Simulation summary

## amorphous Si-Al-P-O (cation ratio Si:Al:P = 49:32:19)
r²SCAN+rVV10 results
remark: a learned potential made the glass; this method failed its lab check; its conductivities tend to be low
thermal conductivity (Allen-Feldman, 600 K): 1.07 W m-1 K-1